First-principles data

Crystal  Space group  Theory  Result
Ir4Sc5Mg  P4/mmm  DFT-PBEsol  single-crystal elastic constant C33 121.6 GPa; single-crystal elastic constant C44 62.08 GPa; ν_VRH 0.258; longitudinal wave velocity of the polycrystalline aggregate 4.394 km s⁻¹; vt (polycrystal) 2.509 km s⁻¹; θD from elastic constants 317.2 K
Cu4Ti3Si2  P-62m  DFT-PBEsol  single-crystal elastic constant C33 237.3 GPa; single-crystal elastic constant C44 115.5 GPa; ν_VRH 0.272; longitudinal wave velocity of the polycrystalline aggregate 6.667 km s⁻¹; vt (polycrystal) 3.729 km s⁻¹; θD from elastic constants 521.6 K
Hf5Sc3P8  R-3m  hybrid DFT (HSE06)  single-crystal elastic constant C33 213.6 GPa; single-crystal elastic constant C44 113.1 GPa; ν_VRH 0.237
MoNi2Si2  P4/mbm  DFT-PBEsol  single-crystal elastic constant C33 389.2 GPa; single-crystal elastic constant C44 102.3 GPa; ν_VRH 0.280; longitudinal wave velocity of the polycrystalline aggregate 7.172 km s⁻¹; vt (polycrystal) 3.965 km s⁻¹; θD from elastic constants 578.0 K
Ni5GeS2  I4/mmm  rVV10  single-crystal elastic constant C33 72.74 GPa; single-crystal elastic constant C44 22.54 GPa; ν_VRH 0.271
ordered Hf0.5Zr0.5NbSn  I4mm  DFT-PBEsol  single-crystal elastic constant C33 245.3 GPa; single-crystal elastic constant C44 41.38 GPa; ν_VRH 0.359
AuKTe2  P4/mbm  DFT-PBEsol  single-crystal elastic constant C33 78.14 GPa; single-crystal elastic constant C44 7.03 GPa; ν_VRH 0.296; longitudinal wave velocity of the polycrystalline aggregate 2.258 km s⁻¹; vt (polycrystal) 1.214 km s⁻¹; θD from elastic constants 126.4 K
AgTi4C3  P63/mmc  DFT-PBEsol  single-crystal elastic constant C33 307.3 GPa; single-crystal elastic constant C44 59.91 GPa; ν_VRH 0.275
GaZr4Si  P4/mcc  DFT-PBEsol  single-crystal elastic constant C33 215.2 GPa; single-crystal elastic constant C44 101.0 GPa; ν_VRH 0.245; longitudinal wave velocity of the polycrystalline aggregate 5.831 km s⁻¹; vt (polycrystal) 3.387 km s⁻¹; θD from elastic constants 417.4 K
Al6PdLa2  P-3m1  DFT-PBEsol  single-crystal elastic constant C33 113.7 GPa; single-crystal elastic constant C44 46.69 GPa; ν_VRH 0.293; longitudinal wave velocity of the polycrystalline aggregate 5.109 km s⁻¹; vt (polycrystal) 2.762 km s⁻¹; θD from elastic constants 337.0 K
Pt3CoSe6  R-3  DFT-PBEsol  single-crystal elastic constant C33 51.18 GPa; single-crystal elastic constant C44 19.67 GPa; highest Γ-point phonon frequency of the simulation cell 233.0 1/cm; ν_VRH 0.321; longitudinal wave velocity of the polycrystalline aggregate 3.156 km s⁻¹; vt (polycrystal) 1.620 km s⁻¹
ZnAg4Pd5  P4/mmm  DFT-PBEsol  single-crystal elastic constant C33 183.8 GPa; single-crystal elastic constant C44 82.89 GPa; ν_VRH 0.363; longitudinal wave velocity of the polycrystalline aggregate 4.423 km s⁻¹; vt (polycrystal) 2.050 km s⁻¹; θD from elastic constants 277.8 K